Simulation summary

Task: estimate the r2SCAN+rVV10 result for Ba₂AsN₂ (space group C2/m, No. 12).
Answer: enthalpy of formation -0.89 eV per atom